Simulation summary

tetragonal P42/nmc phase of ZrO₂ with Y (6.25% of cation sites) and Ti (3.12% of cation sites), charge-balanced by vacancies on 1.56% of the O sublattice, zero stress, one Zr₂₉Y₂TiO₆₃ special quasirandom structure (SQS) by r²SCAN+rVV10 (remark: not checked against measurements) => mean optical permittivity 5.06
O₃ adsorbed on the clean α-MoO₃(010) surface, intact molecule, surface coverage 0.77 nm^-2 by ωB97M-V//r²SCAN+rVV10 => adsorption energy (negative if bound) -0.21 eV
wurtzite AlN, vacancy-carbon pair (Va(N)–C(N)), charge -1, spin 1/2, about Cs symmetry, nucleus: N with 4 Al at 1.86 to 1.91 Å, 1.9 Å from the atom with the most spin, mean of 2 alike by DD-PBE0 on HSE06 geometries => isotropic ¹⁴N hyperfine coupling a 14.4 MHz, axial ¹⁴N hyperfine coupling b (A∥ = a + 2b) 1.45 MHz, net spin on the atom (in its Voronoi cell) 0.035 electrons
bare Ru(0001), C atom (in C10H10ClHf; bonded to H, 2 C and Hf; one of 8 alike) of reacted HfCp2Cl2 (split into C10H10ClHf (on Ru) and Cl (on Ru)), coverage 0.99 per nm² by r²SCAN on r²SCAN+rVV10 geometries (remark: other products may be lower) => Bader charge of C (ground state) -0.13 e, range of the initial-state C 1s shifts over the like atoms (highest less lowest) 0.19 eV
amorphous Al2O3 with 7.2 OH per nm², H2O adsorbed on a full inhibitor layer of acetic acid (bound by AcOH + OH* → C2H3O2* + H2O; 5.4 per nm²), 1.11 nm² cell, gas at 10 Pa by transition-state theory on rev-vdW-DF2//r²SCAN+rVV10 (remark: r2SCAN+rVV10 missed its lab check on layers' densities and losses; one patch of a glass that a learned potential made; the slab has a lower form) => log10 of the equilibrium fractional coverage by the intact molecule, ignoring reactions (250 °C) -4.7
SrPd2Sb2 in P4/nmm, r2SCAN structure by r²SCAN + Boltzmann transport with a constant mean free path (remark: this method missed its lab check; so anisotropic that a polycrystal's value can lie far from the mean) => apparent carrier density from the size of the mean Hall coefficient at 295 K 4.44 ×10²² cm⁻³, Hall mobility at 295 K per nm of mean free path 0.750 cm²/(V s)
Σ = 3 (111) symmetric tilt boundary about [11̄0] in bcc tungsten decorated with interstitial phosphorus, 30-site bicrystal, 4.5 Å wide at its narrowest, GBs every 14 Å, one P atom per 0.17 nm² of GB, strained along the GB normal at 0 K with lateral lattice constants fixed, ε = 0 at the pristine bicrystal length, positive = tensile by RPBE => normal stress (at 0% strain) -14.9 GPa, normal stress (at 3% strain) -1.6 GPa, normal stress (at 6% strain) 8.2 GPa, normal stress (at 9% strain) 15.9 GPa, normal stress (at 12% strain) 21.9 GPa, normal stress (at 15% strain) 23.3 GPa
amorphous AlOF, reaction Al* + F* + Hhfac(g) → Al(hfac)* + HF(g) at a top Al atom (originally bonded to 4 F and 2 O), in a rebuilt form of the surface, 1.39 nm² cell by rev-vdW-DF2//r²SCAN+rVV10 (remark: not checked against measurements; a state may be metastable; one site of one small amorphous model) => reaction energy of the ligand's uptake -0.22 eV
diamond cubic Si, substitutional cadmium, charge 0, spin 1, about C3v symmetry, nucleus: Si with 4 Si at 2.35 to 2.36 Å, 3.71 Å from the atom with the most spin, mean of 3 alike by DFT-HSE06 (remark: the ground state is unsure) => net spin on the atom (in its Voronoi cell) 0.023 electrons, net s spin on the atom (in its PAW sphere) 0.001 electrons, net p spin on the atom (in its PAW sphere) 0.010 electrons, net d spin on the atom (in its PAW sphere) 0.001 electrons
the gas-phase dissociation AlMe2(SiH3)⁻ → AlMe2⁻ + SiH3 by ωB97M-V//ωB97X-D3(BJ) (remark: not checked against measurements) => dissociation energy at 0 K 2.51 eV
surface step SiI* + H* → HI* + Si* over Si-terminated WSi₂(112) (tetragonal phase) by harmonic transition-state theory on optB88-vdW//rev-vdW-DF2 (remark: the same calculation in rev-vdW-DF2 missed its lab check on barriers; only an estimate, as no saddle converged) => log10 of the forward rate constant in s⁻¹ (200 °C, per site at unit coverages) -0.6, log10 of the forward rate constant in s⁻¹ (300 °C, per site at unit coverages) 2.0, log10 of the forward rate constant in s⁻¹ (400 °C, per site at unit coverages) 3.9, log10 of the backward rate constant in s⁻¹ (300 °C, per site at unit coverages) 13.0
nitrogen incorporated in place of oxygen in an amorphous oxide of In, Ga and Zn in the atomic ratio 3:1:1, at an O site with original In–O bond lengths of 2.09, 2.12 and 2.15 Å by DD-PBE0 (remark: a learned potential made the glass; not checked against measurements, and a related check on crystals missed; one site in one model) => transition level below conduction band (+1/-1) 0.73 eV, transition level above valence band (+1/-1) 2.38 eV
the aqueous cleavage of the Si-O bond of SiF3-OSi(OH)F2 (a cluster model of SiO2) by F⁻, 3 further explicit waters, etchant at 1 mol/L, associative path by ωB97M-V/C-PCM//B3LYP-D4 (remark: this method missed its lab check; the change with temperature is unreliable) => log10 of the Eyring rate per bond in s⁻¹ (80 °C, 1 mol/L of etchant) 6.1
TiN(111), with a full layer of O in the places of the next N, and H on one O in three, C atom (bonded to 3 C) of intact adsorbed benzaldehyde, coverage 1.08 per nm² by r²SCAN ΔSCF on r²SCAN+rVV10 geometries (remark: its lab check passed, but had no case like this; an idealized termination; a bond of the surface opens) => core-level C 1s binding energy (from the Fermi level, calibrated to one measured line) 284.80 eV
a-In–Ga–Zn–O with cation ratio In:Ga:Zn = 1:1:2, In atom (with a share of the trapped electrons; neighbours O at 2.13, 2.16, 2.22 and 2.28 Å; nearest metal In at 2.94 Å; 2.8 Å from the defect) at interstitial H (charge -1; as a hydroxyl; nearest metals Zn at 2.3 Å, In at 2.5 Å, In at 2.8 Å, Zn at 2.8 Å and Ga at 3.1 Å) by DFT-r2SCAN (remark: such values missed their lab check, which had only other elements; a learned potential made the glass; it may ionize in a larger cell; metals trap two of the electrons, and in HSE06 such forms are almost never as stable as charge +1; includes a lasting rearrangement of the glass) => quadrupole coupling C_Q of ¹¹⁵In 161 MHz, field-gradient asymmetry η 0.13
surface reaction AlH(CH₃)₂F(ads) + TaF₄(ads) → Al(CH₃)₂F(ads) + TaHF₄(ads) on Al-terminated Al₃Ta(110) by RPBE//rev-vdW-DF2 (remark: no saddle, as the path falls straight to the products) => energy of the proposed path's top above the separately adsorbed reactants 0.66 eV
gaseous Ga(NCO)3⁻, doublet, anion of: tris(isocyanato)gallium by ωB97X-D3(BJ) => zero-point energy 1.068 eV
monoclinic ZrO2 in P21/c, Si on Zr's site, charge +1, spin 1/2, about C1 symmetry, nucleus: O with 1 Si at 1.62 Å and 2 Zr at 2.17 to 2.19 Å, 2.73 Å from the atom with the most spin by DFT-HSE06 => principal ¹⁷O hyperfine value (smallest in size) -2.66 MHz, principal ¹⁷O hyperfine value (middle in size) -2.73 MHz, principal ¹⁷O hyperfine value (largest in size) -11.8 MHz, core-polarization part of the isotropic ¹⁷O hyperfine coupling 2.16 MHz
the aqueous cleavage of the Si-O bond of SiF3-OSO2OH (a cluster model of SiO2 in sulfuric acid) by OH⁻, 3 further explicit waters, etchant at 1 mol/L, associative path by PBE0-D3(BJ)/SMD//B3LYP-D4 (remark: this method missed its lab check) => Gibbs energy barrier at 25 °C (largest rise from the reactants or any minimum reached first) 19.9 kJ/mol, log10 of the Eyring rate per bond in s⁻¹ (25 °C, 1 mol/L of etchant) 9.3
dissociation step *CCHCHC(O)CHC → *CHCHC + *CCHCO on the (111) facet of Rh by rev-vdW-DF2 (remark: this method missed its lab check) => activation barrier from the adsorbed reactant 0.86 eV
Si1 Zr1 in Cmcm, No. 63, native silicon interstitial by r²SCAN + transition-state theory with r²SCAN vibrations (remark: this method missed its lab check on diffusion in compounds) => log10 of the defect's own diffusion coefficient in cm²/s at 300 °C (along a) -15.1
isolated slab of 4 cation layers cleaved from bulk rutile TiO₂ (P42/mnm) along the (110) plane, double-sided adsorption, 5 H₂O per side per (2×1) cell of 38 Å² by r²SCAN+rVV10 (remark: not checked against measurements) => spacing between cation layers 1 and 2 (counted from the surface, mean of both faces) 3.250 Å, spacing between cation layers 2 and 3 (counted from the surface, mean of both faces) 3.254 Å
gas-phase electron–GaCl₂Br collision process yielding the GaClBr⁺ fragment ion, a neutral Cl atom and 2 free electrons by B2GP-PLYP-D3(BJ)//ωB97X-D3(BJ) (remark: not checked against measurements) => thermochemical threshold energy at 0 K 11.99 eV
a-InGaZnO₄ (low density, 5.24 g/cc), O atom (bonded to 1 In, 1 Ga and 1 Zn; 3.19 Å from the defect) at an O vacancy holding two H (charge 0; as two H on metals; the missing O was bonded to 2 Ga and 1 Zn; nearest metals Ga at 1.9 Å, Zn at 2.1 Å, Ga at 2.2 Å, In at 3.4 Å and Ga at 3.7 Å) by LAK on r²SCAN geometries (remark: such values missed their lab check; a learned potential made the glass; the sign means little, as η is near 1) => quadrupole coupling C_Q of ¹⁷O 4.71 MHz